Computed values

| formula | space group | case | theory | VBM depth below vacuum [eV] |
|---|---|---|---|---|
| MgF2 | - | (100) film, about 9 Å thick, with H for the outermost F | GGA-PBEsol | 6.51 |
| beta-germanium(IV) nitride (0001) surface | No. 176 | t_film = 6.2 Å | GGA-PBE | 6.21 |